Relaxed structures from a DFT study of interstitial Ni at the P core of the 90° Shockley partial in GaP (F-43m)

They can include metastable forms and reference structures, such as a clean host or a free molecule. Learned potentials proposed many of the starting structures, and made any amorphous part.

The defect in the dipole's cell (Ga288NiP288), relaxed in r2SCAN:
577
Lattice="18.8726 -18.9398 0.0166 21.1277 18.9398 -0.0294 0 0 15.4207" pbc="T T T"
P 19.647 -16.174 0.013
Ga 21.852 -15.378 0.015
P 15.086 -12.998 0.01
P 21.752 -13.015 0.009
Ga 17.318 -12.211 0.013
P 10.562 -9.855 0.021
P 17.28 -9.847 0.009
Ga 19.51 -9.066 0.007
P 19.541 -6.702 0.006
P 26.141 -6.732 0
Ga 28.354 -5.984 0.017
Ga 8.264 -5.875 0.017
Ga 15.098 -5.895 0.001
Ga 21.768 -5.914 0.002
P 28.405 -3.627 0.009
P 34.806 -3.603 0.014
P 8.174 -3.515 0.015
P 21.887 -3.548 -0.002
Ga 3.656 -2.754 0.016
Ga 17.49 -2.751 0
P 17.827 -0.402 0
Ga 1.062 0.402 0.019
P 20.337 2.764 -0.004
P 13.815 2.89 -0.007
Ga 29.45 3.477 0.045
Ga 16.005 3.613 0
Ga 22.578 3.563 -0.008
P 22.685 5.924 -0.003
P 29.441 5.865 0.021
P 16.074 5.956 0.006
Ga 18.278 6.73 -0.002
Ga 24.926 6.702 0.001
Ga 31.687 6.692 -0.004
P 11.668 9.055 -0.011
P 18.294 9.084 0.003
P 24.957 9.068 -0.001
Ga 13.873 9.827 0.027
Ga 20.504 9.873 -0.005
Ga 27.193 9.863 0.009
P 20.462 12.234 -0.007
P 27.165 12.232 -0.005
Ga 16.032 12.98 0.003
Ga 22.678 13.022 -0.01
P 22.566 15.383 -0.018
Ga 18.112 16.164 -0.013
P 3.305 -0.4 0.07
Ga 7.594 0.392 0.051
P 13.84 12.177 0.067
Ga 30.629 -2.923 0.164
Ga 13.386 0.592 0.232
P 30.763 -0.604 0.438
Ga 11.162 0.587 1.295
Ni 31.749 0.755 1.727
P 11.769 -3.426 1.79
P 33.488 -0.484 1.81
P 10.556 2.833 1.826
P 16.333 -16.16 1.94
Ga 18.551 -15.366 1.943
P 18.435 -13.008 1.938
P 25.045 -12.981 1.914
Ga 13.935 -12.237 1.942
Ga 20.652 -12.224 1.936
P 13.915 -9.855 1.934
P 20.611 -9.864 1.933
P 27.22 -9.859 1.915
Ga 16.16 -9.06 1.939
Ga 22.824 -9.075 1.932
Ga 29.441 -9.135 1.928
P 29.429 -6.797 1.934
P 16.193 -6.689 1.941
P 22.843 -6.718 1.93
P 9.449 -6.631 1.94
Ga 25.057 -5.954 1.927
Ga 18.439 -5.909 1.935
Ga 11.708 -5.812 1.875
P 25.133 -3.593 1.923
P 18.563 -3.545 1.938
Ga 27.342 -2.859 1.932
Ga 14.119 -2.694 1.904
Ga 20.809 -2.747 1.923
P 27.526 -0.486 1.904
P 21.132 -0.393 1.905
Ga 23.394 0.405 1.854
Ga 37.772 0.42 1.901
P 4.077 2.764 1.924
P 17.043 2.765 1.926
P 23.702 2.756 1.909
Ga 25.987 3.512 1.914
Ga 32.94 3.46 1.936
Ga 6.246 3.611 1.891
Ga 19.255 3.562 1.926
Ga 12.718 3.673 1.898
P 19.36 5.924 1.926
P 26.06 5.888 1.921
P 32.815 5.854 1.92
P 12.765 6.001 1.924
Ga 8.372 6.741 1.874
Ga 14.979 6.724 1.932
Ga 21.58 6.72 1.924
P 14.983 9.068 1.946
P 21.613 9.083 1.924
P 28.338 9.058 1.936
Ga 17.184 9.858 1.93
Ga 23.839 9.874 1.924
P 17.142 12.214 1.93
P 23.81 12.24 1.92
Ga 19.342 13.011 1.921
Ga 26.04 13.045 1.924
P 19.23 15.37 1.911
Ga 21.425 16.172 1.907
P 21.12 18.535 1.909
Ga 9.441 -9.027 1.952
Ga 31.617 -6.012 2.034
P 4.824 -3.529 1.951
Ga 33.722 -2.835 1.952
Ga 7.057 -2.683 1.981
P 14.633 -0.38 1.976
Ga 4.454 0.408 1.982
Ga 16.828 0.401 1.95
P 30.552 2.64 2.02
Ga 28.316 6.664 1.957
P 6.738 -0.328 2.102
P 31.563 -3.659 2.151
Ga 29.641 0.213 2.469
P 11.315 -0.348 3.522
Ga 26.115 -9.118 3.848
P 12.81 -6.631 3.835
Ga 10.753 -2.64 3.769
P 24.323 -0.416 3.842
P 36.699 -0.401 3.818
Ga 1.081 0.407 3.849
Ga 26.51 0.381 3.806
Ga 34.448 0.416 3.785
P 13.745 2.768 3.813
P 20.348 2.764 3.849
P 7.285 2.889 3.839
Ga 15.951 3.549 3.848
Ga 22.59 3.559 3.84
Ga 36.338 3.578 3.844
Ga 9.482 3.658 3.771
P 22.696 5.926 3.845
P 9.47 5.997 3.796
Ga 11.674 6.747 3.849
Ga 24.937 6.712 3.844
P 24.977 9.087 3.846
P 20.454 12.221 3.848
P 27.219 12.288 3.846
Ga 22.668 13.013 3.845
P 22.551 15.373 3.837
Ga 18.132 16.175 3.839
P 19.655 -16.172 3.871
Ga 21.861 -15.377 3.872
P 15.087 -13.004 3.868
P 21.749 -13.02 3.864
Ga 17.318 -12.216 3.865
Ga 23.953 -12.231 3.856
P 10.559 -9.87 3.872
P 17.282 -9.854 3.862
P 23.907 -9.879 3.857
Ga 19.51 -9.072 3.86
Ga 12.793 -9.023 3.855
P 26.107 -6.778 3.855
P 19.54 -6.71 3.859
Ga 28.327 -6.096 3.861
Ga 15.077 -5.869 3.867
Ga 21.762 -5.919 3.856
Ga 8.336 -5.771 3.873
P 28.303 -3.775 3.855
P 21.872 -3.559 3.853
P 34.836 -3.598 3.872
P 15.173 -3.5 3.874
P 8.356 -3.358 3.876
Ga 3.634 -2.763 3.867
Ga 24.092 -2.777 3.851
Ga 17.462 -2.735 3.863
P 3.306 -0.404 3.866
P 17.819 -0.387 3.912
Ga 13.525 0.389 3.886
Ga 20.069 0.408 3.863
P 27.077 2.696 3.872
P 34.106 2.762 3.873
P 29.438 5.819 3.897
P 16.046 5.911 3.856
Ga 18.256 6.702 3.852
Ga 31.683 6.671 3.856
P 11.666 9.084 3.855
P 18.282 9.061 3.853
Ga 13.883 9.819 3.877
Ga 20.493 9.86 3.851
Ga 27.219 9.898 3.854
P 13.864 12.159 3.912
Ga 16.046 12.982 3.863
Ga 29.428 3.41 3.977
Ga 30.417 -2.928 4.103
Ga 7.73 0.582 4.1
P 29.801 -0.643 4.726
Ga 9.95 0.578 5.166
P 27.728 -0.631 5.554
P 33.443 -0.45 5.7
Ga 37.787 0.413 5.747
P 10.525 2.824 5.681
Ga 12.726 3.578 5.748
Ga 8.375 6.732 5.739
P 16.326 -16.168 5.804
Ga 18.547 -15.373 5.802
P 18.429 -13.013 5.797
P 25.043 -12.981 5.797
Ga 13.955 -12.205 5.793
Ga 20.648 -12.229 5.794
P 20.605 -9.869 5.79
P 27.221 -9.863 5.776
P 13.927 -9.835 5.781
Ga 16.169 -9.055 5.788
Ga 22.818 -9.082 5.783
Ga 29.436 -9.12 5.8
Ga 9.44 -9.031 5.798
P 29.429 -6.782 5.807
P 16.202 -6.691 5.782
P 22.834 -6.727 5.785
P 9.447 -6.636 5.798
Ga 25.049 -5.976 5.784
Ga 18.444 -5.911 5.786
Ga 11.704 -5.815 5.781
P 4.801 -3.555 5.787
P 18.567 -3.551 5.782
P 25.103 -3.625 5.786
P 11.756 -3.425 5.779
Ga 27.308 -2.941 5.773
Ga 20.809 -2.753 5.783
Ga 33.736 -2.817 5.789
Ga 7.019 -2.698 5.785
Ga 14.077 -2.674 5.824
P 21.118 -0.399 5.793
Ga 4.297 0.399 5.825
Ga 16.674 0.408 5.833
Ga 23.334 0.422 5.782
P 4.07 2.767 5.787
P 17.022 2.761 5.781
P 23.676 2.769 5.778
Ga 6.249 3.611 5.789
Ga 19.248 3.551 5.774
Ga 25.944 3.552 5.771
Ga 32.946 3.557 5.811
P 12.755 5.934 5.761
P 19.356 5.917 5.778
P 26.045 5.915 5.779
P 32.849 5.919 5.785
Ga 14.962 6.701 5.785
Ga 21.578 6.71 5.773
Ga 28.304 6.683 5.8
P 14.977 9.051 5.801
P 21.61 9.073 5.776
P 28.333 9.069 5.783
Ga 17.183 9.839 5.781
Ga 23.836 9.861 5.773
P 17.151 12.192 5.78
P 23.802 12.226 5.77
Ga 19.346 13.009 5.777
Ga 26.029 13.026 5.767
P 19.237 15.371 5.768
Ga 21.434 16.176 5.769
P 21.156 18.543 5.759
Ga 31.635 -6.042 5.858
P 31.608 -3.699 5.934
P 6.484 -0.383 5.859
P 14.381 -0.322 5.942
P 30.709 2.699 5.919
Ga 31.298 0.408 6.217
P 9.796 -0.373 7.373
Ga 10.4 -2.665 7.617
P 24.504 -0.408 7.635
Ga 26.795 0.388 7.586
Ga 34.531 0.368 7.598
Ga 9.498 3.627 7.625
P 19.654 -16.174 7.731
Ga 21.857 -15.376 7.729
P 15.077 -13.008 7.725
P 21.755 -13.013 7.721
Ga 17.311 -12.217 7.725
Ga 23.95 -12.19 7.713
P 10.558 -9.854 7.731
P 17.276 -9.852 7.72
P 23.921 -9.84 7.712
Ga 19.507 -9.069 7.718
Ga 26.138 -9.076 7.703
Ga 12.801 -9.045 7.712
P 12.837 -6.669 7.69
P 19.537 -6.705 7.718
P 26.155 -6.722 7.711
Ga 28.373 -5.971 7.729
Ga 8.263 -5.875 7.726
Ga 15.096 -5.896 7.713
Ga 21.764 -5.916 7.714
P 21.879 -3.55 7.713
P 28.433 -3.604 7.723
P 34.83 -3.638 7.706
P 8.174 -3.515 7.724
P 15.219 -3.536 7.708
Ga 3.659 -2.756 7.729
Ga 17.486 -2.751 7.713
Ga 24.104 -2.758 7.706
P 17.818 -0.402 7.715
P 36.744 -0.416 7.677
Ga 1.075 0.402 7.747
Ga 20.042 0.411 7.703
P 27.105 2.731 7.671
P 34.089 2.717 7.723
P 7.338 2.775 7.695
P 20.332 2.766 7.707
P 13.815 2.889 7.702
Ga 16.005 3.612 7.709
Ga 22.572 3.568 7.703
Ga 36.317 3.57 7.708
P 22.682 5.927 7.707
P 29.432 5.864 7.732
P 9.465 5.968 7.66
P 16.074 5.955 7.713
Ga 11.676 6.71 7.687
Ga 18.278 6.729 7.708
Ga 24.923 6.706 7.709
Ga 31.678 6.694 7.711
P 11.669 9.049 7.697
P 18.294 9.082 7.712
P 24.956 9.071 7.707
Ga 13.877 9.812 7.732
Ga 20.505 9.871 7.706
Ga 27.193 9.862 7.711
P 20.464 12.23 7.705
P 27.165 12.232 7.701
Ga 16.047 12.952 7.705
Ga 22.68 13.02 7.701
P 22.569 15.38 7.697
Ga 18.124 16.154 7.697
P 3.314 -0.4 7.789
Ga 7.595 0.391 7.761
Ga 29.414 3.475 7.781
P 13.851 12.159 7.77
Ga 30.655 -2.896 7.916
Ga 13.386 0.591 7.942
P 31.263 -0.603 8.442
Ga 11.163 0.586 9.005
P 33.314 -0.593 9.378
P 11.769 -3.424 9.5
P 10.556 2.831 9.536
P 18.432 -13.009 9.649
P 25.045 -12.982 9.625
Ga 20.651 -12.223 9.646
P 13.909 -9.861 9.645
P 20.613 -9.862 9.643
P 27.218 -9.864 9.625
Ga 16.154 -9.065 9.649
Ga 22.826 -9.07 9.641
Ga 29.439 -9.147 9.637
P 29.429 -6.813 9.643
P 22.851 -6.712 9.639
P 9.448 -6.627 9.649
Ga 18.437 -5.911 9.646
Ga 25.067 -5.941 9.635
Ga 11.708 -5.81 9.585
P 25.155 -3.578 9.628
Ga 33.747 -2.916 9.647
Ga 27.367 -2.828 9.637
Ga 14.118 -2.693 9.616
Ga 20.805 -2.746 9.637
P 27.671 -0.464 9.556
P 21.127 -0.391 9.62
Ga 23.386 0.409 9.573
Ga 37.755 0.413 9.62
P 4.081 2.763 9.636
P 17.042 2.767 9.638
P 23.693 2.761 9.62
Ga 32.841 3.437 9.64
Ga 25.973 3.526 9.624
Ga 6.249 3.61 9.602
Ga 19.255 3.565 9.639
Ga 12.718 3.671 9.609
P 32.795 5.842 9.629
P 19.359 5.926 9.638
P 26.054 5.899 9.63
P 12.766 5.998 9.634
Ga 8.371 6.737 9.584
Ga 14.981 6.718 9.641
Ga 21.579 6.72 9.637
P 21.612 9.083 9.637
P 28.334 9.071 9.642
Ga 17.186 9.852 9.643
Ga 23.839 9.874 9.635
P 17.145 12.207 9.645
P 23.811 12.239 9.632
Ga 19.344 13.006 9.634
Ga 26.041 13.043 9.634
P 19.231 15.365 9.626
Ga 21.425 16.17 9.621
P 21.109 18.532 9.626
P 16.332 -16.167 9.653
Ga 18.55 -15.367 9.655
Ga 13.916 -12.247 9.652
Ga 9.439 -9.02 9.661
P 16.191 -6.692 9.652
Ga 31.625 -6.065 9.74
P 4.826 -3.531 9.662
P 18.56 -3.546 9.65
Ga 7.059 -2.684 9.692
P 14.631 -0.378 9.689
Ga 4.461 0.407 9.697
Ga 16.825 0.403 9.666
Ga 28.308 6.683 9.661
P 14.986 9.06 9.655
P 6.743 -0.329 9.814
P 30.485 2.656 9.753
P 31.586 -3.728 9.859
Ga 29.825 0.369 10.022
P 11.314 -0.347 11.233
Ga 26.588 0.382 11.449
P 12.811 -6.627 11.545
P 28.318 -3.779 11.549
Ga 10.754 -2.639 11.48
P 24.381 -0.408 11.529
P 36.597 -0.41 11.488
Ga 34.298 0.385 11.468
P 34.058 2.74 11.546
P 13.745 2.769 11.525
Ga 36.308 3.557 11.538
Ga 9.483 3.655 11.482
P 9.47 5.994 11.506
Ga 18.118 16.173 11.545
P 19.66 -16.174 11.578
Ga 21.864 -15.377 11.581
P 15.073 -13.019 11.574
P 21.749 -13.02 11.573
Ga 17.308 -12.225 11.574
Ga 23.953 -12.231 11.566
P 10.559 -9.859 11.582
P 17.278 -9.86 11.572
P 23.907 -9.878 11.566
Ga 19.508 -9.074 11.57
Ga 26.115 -9.117 11.557
Ga 12.794 -9.018 11.564
P 26.11 -6.777 11.562
P 19.543 -6.711 11.568
Ga 28.33 -6.099 11.567
Ga 15.077 -5.868 11.577
Ga 21.766 -5.916 11.564
Ga 8.337 -5.769 11.584
P 21.883 -3.554 11.559
P 34.829 -3.607 11.598
P 15.173 -3.498 11.586
P 8.357 -3.358 11.588
Ga 3.634 -2.765 11.579
Ga 24.107 -2.767 11.552
Ga 17.463 -2.734 11.575
P 3.305 -0.406 11.576
P 17.82 -0.386 11.625
Ga 1.08 0.404 11.556
Ga 13.524 0.39 11.598
Ga 20.071 0.409 11.578
P 27.074 2.714 11.573
P 20.348 2.766 11.562
P 7.287 2.887 11.55
Ga 15.951 3.551 11.561
Ga 22.591 3.562 11.554
P 16.045 5.913 11.57
P 22.696 5.927 11.558
P 29.425 5.872 11.611
Ga 11.674 6.743 11.559
Ga 18.255 6.704 11.566
Ga 24.937 6.715 11.558
Ga 31.681 6.687 11.561
P 11.665 9.077 11.565
P 18.281 9.064 11.57
P 24.977 9.089 11.559
Ga 13.886 9.799 11.59
Ga 20.492 9.86 11.565
Ga 27.217 9.903 11.565
P 13.868 12.133 11.625
P 20.453 12.221 11.562
P 27.219 12.291 11.557
Ga 16.043 12.973 11.579
Ga 22.668 13.012 11.557
P 22.551 15.371 11.55
Ga 29.395 3.489 11.661
Ga 30.438 -2.939 11.775
Ga 7.733 0.581 11.813
P 29.851 -0.627 12.243
Ga 9.951 0.578 12.879
P 27.804 -0.618 13.199
P 33.393 -0.442 13.445
Ga 37.742 0.406 13.42
P 10.525 2.824 13.393
Ga 8.374 6.729 13.448
P 21.127 18.543 13.449
P 16.319 -16.171 13.492
Ga 18.542 -15.375 13.501
P 18.426 -13.015 13.503
P 25.042 -12.983 13.507
Ga 13.956 -12.203 13.5
Ga 20.646 -12.229 13.502
P 20.606 -9.868 13.499
P 27.218 -9.866 13.485
P 13.928 -9.833 13.489
Ga 16.17 -9.053 13.497
Ga 22.819 -9.079 13.492
Ga 29.432 -9.124 13.51
Ga 9.441 -9.027 13.511
P 29.422 -6.787 13.517
P 16.205 -6.689 13.491
P 22.839 -6.723 13.493
P 9.449 -6.633 13.51
Ga 25.054 -5.966 13.49
Ga 18.448 -5.91 13.494
Ga 11.705 -5.813 13.492
P 4.801 -3.556 13.498
P 25.123 -3.611 13.486
P 18.574 -3.549 13.49
P 11.757 -3.423 13.49
Ga 27.335 -2.927 13.462
Ga 20.818 -2.75 13.489
Ga 33.711 -2.808 13.508
Ga 7.019 -2.698 13.496
Ga 14.077 -2.672 13.534
P 21.145 -0.398 13.495
Ga 4.297 0.398 13.534
Ga 16.675 0.409 13.545
Ga 23.372 0.417 13.474
P 4.07 2.766 13.497
P 17.023 2.762 13.493
P 23.686 2.768 13.489
Ga 25.954 3.55 13.481
Ga 6.249 3.61 13.499
Ga 12.726 3.579 13.46
Ga 19.249 3.552 13.486
Ga 32.934 3.56 13.5
P 12.754 5.935 13.474
P 19.356 5.917 13.491
P 26.048 5.915 13.493
P 32.85 5.923 13.486
Ga 14.962 6.701 13.5
Ga 21.579 6.71 13.486
Ga 28.3 6.702 13.521
P 14.976 9.051 13.52
P 21.61 9.073 13.489
P 28.331 9.083 13.5
Ga 17.179 9.845 13.498
Ga 23.837 9.861 13.487
P 17.143 12.201 13.503
P 23.802 12.225 13.482
Ga 19.34 13.014 13.488
Ga 26.029 13.026 13.48
P 19.226 15.377 13.478
Ga 21.425 16.178 13.476
Ga 31.631 -6.056 13.559
P 31.596 -3.721 13.622
P 6.484 -0.383 13.569
P 30.692 2.732 13.576
P 14.382 -0.321 13.654
Ga 31.207 0.43 13.801
P 9.796 -0.373 15.085
Ga 10.4 -2.665 15.329
P 24.534 -0.408 15.337
Ga 26.844 0.388 15.268
Ga 34.537 0.389 15.326
Ga 9.497 3.628 15.336
Ga 23.947 -12.194 15.422
P 23.916 -9.845 15.421
Ga 26.132 -9.084 15.412
Ga 12.804 -9.044 15.421
P 12.84 -6.667 15.399
P 15.223 -3.535 15.417
Ga 24.116 -2.758 15.408
P 36.75 -0.408 15.375
Ga 20.055 0.409 15.404
P 27.135 2.73 15.382
P 34.116 2.742 15.403
P 7.337 2.776 15.406
Ga 36.337 3.581 15.402
P 9.465 5.97 15.371
Ga 11.675 6.715 15.399
